{"compound": "tetragonal MnCoCd2", "space_group": "P4/mmm, #123", "method": "r2SCAN", "calculated bandgap [eV]": 0.00}